(Li, Al)-codoped w-ZnO with Li on 16.7% and Al on 16.7% of cation sites, σ = 0, monodomain, single SQS configuration, Zn$_{32}$Li$_{8}$Al$_{8}$O$_{48}$ by r2SCAN meta-GGA (remark: not checked against measurements) => elastic stiffness coefficient c11 (Voigt notation) 182 GPa, elastic stiffness coefficient c12 (Voigt notation) 96 GPa, elastic stiffness coefficient c13 (Voigt notation) 84 GPa, elastic stiffness coefficient c33 (Voigt notation) 179 GPa, elastic stiffness coefficient c44 (Voigt notation) 42 GPa
polar orthorhombic (Pca21) HfO2 with Ce on 6.25% of the cation sites, (111) film at 0% biaxial strain, one quasi-random Hf30Ce2O64 cell, single domain, axis 1 the long one and 3 along the polarization as counted from fluorite by r2SCAN+rVV10 (remark: not checked against measurements) => elastic stiffness coefficient c11 (Voigt notation) 393 GPa, elastic stiffness coefficient c22 (Voigt notation) 408 GPa, elastic stiffness coefficient c33 (Voigt notation) 397 GPa, elastic stiffness coefficient c23 (Voigt notation) 136 GPa, elastic stiffness coefficient c13 (Voigt notation) 120 GPa, elastic stiffness coefficient c12 (Voigt notation) 156 GPa
polar orthorhombic (Pca21) Hf0.5Zr0.5O2 with Ca on 6.25% of the cation sites and compensating vacancies on 3.12% of the O sites, stress-free, one quasi-random Hf15Zr15Ca2O62 cell, single domain, axis 1 the long one and 3 along the polarization as counted from fluorite by DFT-LDA (remark: not checked against measurements) => elastic stiffness coefficient c11 (Voigt notation) 373 GPa, elastic stiffness coefficient c22 (Voigt notation) 376 GPa, elastic stiffness coefficient c33 (Voigt notation) 378 GPa, elastic stiffness coefficient c23 (Voigt notation) 134 GPa, elastic stiffness coefficient c13 (Voigt notation) 134 GPa, elastic stiffness coefficient c12 (Voigt notation) 162 GPa
HfO$_{2}$:Al (Pca2₁, 6.25% cation-site substitution, 1.56% of O sites vacant for charge balance), single-domain (001) epitaxial film at -3% in-plane biaxial strain, single Hf$_{30}$Al$_{2}$O$_{63}$ SQS, 1 ∥ long axis, 3 ∥ polarization defined relative to the fluorite phase by DFT-LDA (remark: not checked against measurements) => elastic stiffness coefficient c11 (Voigt notation) 463 GPa, elastic stiffness coefficient c22 (Voigt notation) 431 GPa, elastic stiffness coefficient c33 (Voigt notation) 468 GPa, elastic stiffness coefficient c23 (Voigt notation) 176 GPa, elastic stiffness coefficient c13 (Voigt notation) 152 GPa, elastic stiffness coefficient c12 (Voigt notation) 230 GPa
Ce-substituted Pca2₁ HfO$_{2}$, 12.5% of cation sites, single-domain (111) epitaxial film at 0% in-plane biaxial strain, single Hf$_{28}$Ce$_{4}$O$_{64}$ SQS, 1 ∥ long axis, 3 ∥ polarization defined relative to the fluorite phase by DFT (PBEsol) (remark: not checked against measurements) => elastic stiffness coefficient c11 (Voigt notation) 359 GPa, elastic stiffness coefficient c22 (Voigt notation) 382 GPa, elastic stiffness coefficient c33 (Voigt notation) 376 GPa, elastic stiffness coefficient c23 (Voigt notation) 136 GPa, elastic stiffness coefficient c13 (Voigt notation) 121 GPa, elastic stiffness coefficient c12 (Voigt notation) 147 GPa
wurtzite Al0.75Sc0.25N with Zn on 4.17% of the cation sites and O on 4.17% of the anion sites, stress-free, one quasi-random Al34Sc12Zn2N46O2 cell, single domain by DFT (PBEsol) (remark: not checked against measurements) => elastic stiffness coefficient c11 (Voigt notation) 301 GPa, elastic stiffness coefficient c12 (Voigt notation) 141 GPa, elastic stiffness coefficient c13 (Voigt notation) 126 GPa, elastic stiffness coefficient c33 (Voigt notation) 224 GPa, elastic stiffness coefficient c44 (Voigt notation) 93 GPa
wurtzite-structure Al$_{0.67}$Sc$_{0.33}$N with 8.33% of its cation sites occupied by Y, (0001) film, -2% epitaxial strain, one Al$_{28}$Sc$_{16}$Y$_{4}$N$_{48}$ SQS supercell, single-domain state by r2SCAN+rVV10 (remark: not checked against measurements) => elastic stiffness coefficient c11 (Voigt notation) 287 GPa, elastic stiffness coefficient c12 (Voigt notation) 157 GPa, elastic stiffness coefficient c13 (Voigt notation) 132 GPa, elastic stiffness coefficient c33 (Voigt notation) 238 GPa, elastic stiffness coefficient c44 (Voigt notation) 80 GPa
Ce-substituted Pca2₁ Hf$_{0.5}$Zr$_{0.5}$O$_{2}$, 6.25% of cation sites, single-domain (001) epitaxial film at +1% in-plane biaxial strain, single Hf$_{15}$Zr$_{15}$Ce$_{2}$O$_{64}$ SQS, 1 ∥ long axis, 3 ∥ polarization defined relative to the fluorite phase by r2SCAN meta-GGA (remark: not checked against measurements) => elastic stiffness coefficient c11 (Voigt notation) 294 GPa, elastic stiffness coefficient c22 (Voigt notation) 380 GPa, elastic stiffness coefficient c33 (Voigt notation) 369 GPa, elastic stiffness coefficient c23 (Voigt notation) 121 GPa, elastic stiffness coefficient c13 (Voigt notation) 86 GPa, elastic stiffness coefficient c12 (Voigt notation) 106 GPa
wurtzite AlN, stress-free, single domain by r2SCAN+rVV10 => elastic stiffness coefficient c11 (Voigt notation) 408 GPa, elastic stiffness coefficient c12 (Voigt notation) 140 GPa, elastic stiffness coefficient c13 (Voigt notation) 107 GPa, elastic stiffness coefficient c33 (Voigt notation) 384 GPa, elastic stiffness coefficient c44 (Voigt notation) 123 GPa
polar orthorhombic (Pca21) ZrO2 with Gd on 6.25% of the cation sites and compensating vacancies on 1.56% of the O sites, stress-free, one quasi-random Zr30Gd2O63 cell, single domain, axis 1 the long one and 3 along the polarization as counted from fluorite by DFT-LDA (remark: not checked against measurements) => elastic stiffness coefficient c11 (Voigt notation) 362 GPa, elastic stiffness coefficient c22 (Voigt notation) 388 GPa, elastic stiffness coefficient c33 (Voigt notation) 387 GPa, elastic stiffness coefficient c23 (Voigt notation) 142 GPa, elastic stiffness coefficient c13 (Voigt notation) 133 GPa, elastic stiffness coefficient c12 (Voigt notation) 165 GPa
wurtzite-structure Al$_{0.67}$Sc$_{0.33}$N with 4.17% of its cation sites occupied by In, σ = 0, monodomain, single SQS configuration, Al$_{30}$Sc$_{16}$In$_{2}$N$_{48}$ by DFT (PBEsol) (remark: not checked against measurements) => elastic stiffness coefficient c11 (Voigt notation) 289 GPa, elastic stiffness coefficient c12 (Voigt notation) 147 GPa, elastic stiffness coefficient c13 (Voigt notation) 131 GPa, elastic stiffness coefficient c33 (Voigt notation) 185 GPa, elastic stiffness coefficient c44 (Voigt notation) 93 GPa
wurtzite Al0.67Sc0.33N with Be on 18.8% of the cation sites and compensating vacancies on 6.25% of the N sites, stress-free, one quasi-random Al23Sc16Be9N45 cell, single domain by HSE06 hybrid DFT (remark: not checked against measurements) => elastic stiffness coefficient c11 (Voigt notation) 257 GPa, elastic stiffness coefficient c12 (Voigt notation) 138 GPa, elastic stiffness coefficient c13 (Voigt notation) 118 GPa, elastic stiffness coefficient c33 (Voigt notation) 171 GPa, elastic stiffness coefficient c44 (Voigt notation) 102 GPa
wurtzite GaN with Sc on 50% of the cation sites, with the dopants confined to every second basal plane, stress-free, Ga24Sc24N48 cell, single domain by HSE06 hybrid DFT (remark: not checked against measurements) => elastic stiffness coefficient c11 (Voigt notation) 274 GPa, elastic stiffness coefficient c12 (Voigt notation) 122 GPa, elastic stiffness coefficient c13 (Voigt notation) 120 GPa, elastic stiffness coefficient c33 (Voigt notation) 212 GPa, elastic stiffness coefficient c44 (Voigt notation) 62 GPa
polar orthorhombic (Pca21) HfO2 with La on 18.8% of the cation sites and compensating vacancies on 4.69% of the O sites, stress-free, one quasi-random Hf26La6O61 cell, single domain, axis 1 the long one and 3 along the polarization as counted from fluorite by r2SCAN+rVV10 (remark: not checked against measurements; the polar phase is strongly distorted) => elastic stiffness coefficient c11 (Voigt notation) 316 GPa, elastic stiffness coefficient c22 (Voigt notation) 345 GPa, elastic stiffness coefficient c33 (Voigt notation) 340 GPa, elastic stiffness coefficient c23 (Voigt notation) 130 GPa, elastic stiffness coefficient c13 (Voigt notation) 111 GPa, elastic stiffness coefficient c12 (Voigt notation) 124 GPa
polar o-phase (Pca21) ZrO$_{2}$ containing uncompensated O vacancies at a site concentration of 1.56%, no applied stress, Zr$_{32}$O$_{63}$ model cell, single-domain crystal, axis convention: 1 the longest axis, 3 parallel to P on the fluorite-referenced branch by r2SCAN+rVV10 (remark: not checked against measurements) => elastic stiffness coefficient c11 (Voigt notation) 375 GPa, elastic stiffness coefficient c22 (Voigt notation) 380 GPa, elastic stiffness coefficient c33 (Voigt notation) 356 GPa, elastic stiffness coefficient c23 (Voigt notation) 121 GPa, elastic stiffness coefficient c13 (Voigt notation) 110 GPa, elastic stiffness coefficient c12 (Voigt notation) 148 GPa
Hf$_{0.5}$Zr$_{0.5}$O$_{2}$:Be (Pca2₁, 3.12% cation-site substitution, 1.56% of O sites vacant for charge balance), single-domain (111) epitaxial film at 0% in-plane biaxial strain, single Zr$_{16}$Hf$_{15}$BeO$_{63}$ SQS, 1 ∥ long axis, 3 ∥ polarization defined relative to the fluorite phase by r2SCAN meta-GGA (remark: not checked against measurements) => elastic stiffness coefficient c11 (Voigt notation) 345 GPa, elastic stiffness coefficient c22 (Voigt notation) 385 GPa, elastic stiffness coefficient c33 (Voigt notation) 376 GPa, elastic stiffness coefficient c23 (Voigt notation) 123 GPa, elastic stiffness coefficient c13 (Voigt notation) 100 GPa, elastic stiffness coefficient c12 (Voigt notation) 132 GPa
wurtzite-structure GaN with 16.7% of its cation sites occupied by La, σ = 0, monodomain, single SQS configuration, Ga$_{40}$La$_{8}$N$_{48}$ by r2SCAN+rVV10 (remark: not checked against measurements) => elastic stiffness coefficient c11 (Voigt notation) 262 GPa, elastic stiffness coefficient c12 (Voigt notation) 128 GPa, elastic stiffness coefficient c13 (Voigt notation) 104 GPa, elastic stiffness coefficient c33 (Voigt notation) 288 GPa, elastic stiffness coefficient c44 (Voigt notation) 66 GPa
wurtzite GaN with Si on 18.8% of the cation sites and compensating vacancies on 6.25% of the cation sites, stress-free, one quasi-random Ga36Si9N48 cell, single domain by DFT-LDA (remark: not checked against measurements) => elastic stiffness coefficient c11 (Voigt notation) 345 GPa, elastic stiffness coefficient c12 (Voigt notation) 126 GPa, elastic stiffness coefficient c13 (Voigt notation) 92 GPa, elastic stiffness coefficient c33 (Voigt notation) 375 GPa, elastic stiffness coefficient c44 (Voigt notation) 93 GPa
wurtzite AlN with Mg on 12.5% of the cation sites and Zr on 12.5% of the cation sites, stress-free, one quasi-random Al36Mg6Zr6N48 cell, single domain by r2SCAN+rVV10 (remark: not checked against measurements) => elastic stiffness coefficient c11 (Voigt notation) 330 GPa, elastic stiffness coefficient c12 (Voigt notation) 144 GPa, elastic stiffness coefficient c13 (Voigt notation) 121 GPa, elastic stiffness coefficient c33 (Voigt notation) 248 GPa, elastic stiffness coefficient c44 (Voigt notation) 105 GPa
wurtzite GaN with Be on 8.33% of the cation sites and Si on 8.33% of the cation sites, stress-free, one quasi-random Ga40Be4Si4N48 cell, single domain by r2SCAN meta-GGA (remark: not checked against measurements) => elastic stiffness coefficient c11 (Voigt notation) 372 GPa, elastic stiffness coefficient c12 (Voigt notation) 131 GPa, elastic stiffness coefficient c13 (Voigt notation) 94 GPa, elastic stiffness coefficient c33 (Voigt notation) 398 GPa, elastic stiffness coefficient c44 (Voigt notation) 102 GPa
polar orthorhombic (Pca21) HfO2 with In on 3.12% of the cation sites and Ta on 3.12% of the cation sites, stress-free, one quasi-random Hf30InTaO64 cell, single domain, axis 1 the long one and 3 along the polarization as counted from fluorite by DFT-LDA (remark: not checked against measurements) => elastic stiffness coefficient c11 (Voigt notation) 423 GPa, elastic stiffness coefficient c22 (Voigt notation) 415 GPa, elastic stiffness coefficient c33 (Voigt notation) 399 GPa, elastic stiffness coefficient c23 (Voigt notation) 140 GPa, elastic stiffness coefficient c13 (Voigt notation) 133 GPa, elastic stiffness coefficient c12 (Voigt notation) 170 GPa
ZrO$_{2}$ in the polar orthorhombic Pca2_1 structure with Y replacing 12.5% and Ce replacing 6.25% of the cations, charge-balanced by vacancies on 3.12% of the O sites, zero external stress, one Zr$_{26}$Y$_{4}$Ce$_{2}$O$_{62}$ SQS supercell, one domain, index 1 for the long axis and 3 for the polar axis, pointing along P relative to fluorite by DFT (PBEsol) (remark: not checked against measurements; the polar phase is strongly distorted) => elastic stiffness coefficient c11 (Voigt notation) 312 GPa, elastic stiffness coefficient c22 (Voigt notation) 372 GPa, elastic stiffness coefficient c33 (Voigt notation) 360 GPa, elastic stiffness coefficient c23 (Voigt notation) 124 GPa, elastic stiffness coefficient c13 (Voigt notation) 97 GPa, elastic stiffness coefficient c12 (Voigt notation) 118 GPa
wurtzite AlN with Mg on 25% of the cation sites and Ge on 25% of the cation sites, stress-free, one quasi-random Al24Mg12Ge12N48 cell, single domain by r2SCAN+rVV10 (remark: not checked against measurements) => elastic stiffness coefficient c11 (Voigt notation) 336 GPa, elastic stiffness coefficient c12 (Voigt notation) 124 GPa, elastic stiffness coefficient c13 (Voigt notation) 98 GPa, elastic stiffness coefficient c33 (Voigt notation) 327 GPa, elastic stiffness coefficient c44 (Voigt notation) 100 GPa
Hf$_{0.5}$Zr$_{0.5}$O$_{2}$:Sm (Pca2₁, 18.8% cation-site substitution, 4.69% of O sites vacant for charge balance), zero external stress, one Hf$_{13}$Zr$_{13}$Sm$_{6}$O$_{61}$ SQS supercell, one domain, index 1 for the long axis and 3 for the polar axis, pointing along P relative to fluorite by HSE06 hybrid DFT (remark: not checked against measurements; the polar phase is strongly distorted; a more distorted form of the stress-free polar phase is lower) => elastic stiffness coefficient c11 (Voigt notation) 303 GPa, elastic stiffness coefficient c22 (Voigt notation) 362 GPa, elastic stiffness coefficient c33 (Voigt notation) 359 GPa, elastic stiffness coefficient c23 (Voigt notation) 128 GPa, elastic stiffness coefficient c13 (Voigt notation) 101 GPa, elastic stiffness coefficient c12 (Voigt notation) 122 GPa